formula, system, theory, remark, result
bilayer of SnSSe (S-Sn-Se from the bottom) on GaSe sliding from AbbA BcA to AbbA CaB stacking, "stacking listed bottom to top, anions in uppercase, layers strained to a common in-plane lattice constant", LDA, not checked against measurements; the LDA lacks long-range dispersion, interlayer binding energy (in AbbA BcA stacking) 10.52 meV/Å²
bilayer of GaSe-type GaInS2 (S-Ga-In-S from the bottom) on GaSe-type GaInS2 (S-In-Ga-S from the bottom) sliding from AbbA BccB to AbbA CaaC stacking, "registry given bottom first, anions in caps", optB86b-vdW, not checked against measurements; this method probably binds layers somewhat too strongly, interlayer binding energy 18.99 meV/Å²; sliding barrier 17.39 meV per unit cell; sliding barrier per area 1.448 meV/Å²
3-layer stack of MoSi2N4 in AbBcBbA BcCaCcB CaAbAaC stacking, "registry given bottom first, anions in caps", rev-vdW-DF2, not checked against measurements; this method probably binds layers somewhat too strongly, interlayer binding energy (per interface) 22.91 meV/Å²
"a stack of MoS2, WS2 and WS2 (bottom to top) in AbA CaC AcA stacking", "sites lettered from the bottom, anions in capitals, strained to a common lattice", optB86b-vdW, not checked against measurements; this method probably binds layers somewhat too strongly, interlayer binding energy (per interface) 25.19 meV/Å²
3-layer stack of α-In2Se3-type In2S3 (fourfold side up) in AcBbA BaCcB CbAaC stacking, "registry given bottom first, anions in caps", r2SCAN+rVV10, "not checked against measurements; rough, as the gap is nearly or fully closed", interlayer binding energy (per interface) 17.03 meV/Å²; electrostatic potential step (vacuum above minus below) 3475.4 mV; out-of-plane 2D polarization (positive upward) 30.772 pC/m
an antiparallel bilayer of CdI2-type ZnBr2 on GaSe sliding from AbbA BaC to AbbA CbA stacking, "sites lettered from the bottom, anions in capitals, strained to a common lattice", rev-vdW-DF2, not checked against measurements; sensitive to the choice of valence shells, interlayer binding energy (in AbbA CbA stacking) 14.39 meV/Å²; sliding barrier (out of AbbA CbA stacking) 13.18 meV per unit cell; sliding barrier per area (out of AbbA CbA stacking) 1.072 meV/Å²; sliding barrier (out of AbbA BaC stacking) 11.40 meV per unit cell; peak interlayer shear stress (out of AbbA CbA stacking) 243 MPa
parallel bilayer GaS sliding from the AbbA BccB to the AbbA CaaC configuration, "registry given bottom first, anions in caps", rev-vdW-DF2, not checked against measurements; this method probably binds layers somewhat too strongly, interlayer binding energy 15.79 meV/Å²; sliding barrier 13.35 meV per unit cell; sliding barrier per area 1.189 meV/Å²
monolayer MoS2 on a polar monolayer of CuBiP2S6, "2×2 on 1×1 cells, the polar layer strained to fit, the polar layer's dipole towards MoS2, which lies on its side with the Cu", rev-vdW-DF2, not checked against measurements; this method probably binds layers somewhat too strongly, interlayer binding energy 18.04 meV/Å²
parallel bilayer of CdI2-type CaCl2 sliding from AbC AbC to AbC BcA stacking, "registry given bottom first, anions in caps", r2SCAN+rVV10, not checked against measurements, interlayer binding energy (in AbC BcA stacking) 9.99 meV/Å²; sliding barrier (out of AbC BcA stacking) 24.01 meV per unit cell; sliding barrier per area (out of AbC BcA stacking) 1.669 meV/Å²; sliding barrier (out of AbC AbC stacking) 10.36 meV per unit cell; peak interlayer shear stress (out of AbC BcA stacking) 331 MPa
4-layer GaSe stack with AbbA BaaB AbbA BaaB stacking, "registry given bottom first, anions in caps", r2SCAN+rVV10, not checked against measurements, interlayer binding energy (per interface) 15.03 meV/Å²; electrostatic potential step (vacuum above minus below) 0.0 mV; out-of-plane 2D polarization (positive upward) 0.000 pC/m
bilayer of GaSe-type GaInS2 (S-In-Ga-S from the bottom) on GaSe sliding from AbbA BccB to AbbA CaaC stacking, "stacking listed bottom to top, anions in uppercase, layers strained to a common in-plane lattice constant", LDA, not checked against measurements; the LDA lacks long-range dispersion, interlayer binding energy (in AbbA CaaC stacking) 9.19 meV/Å²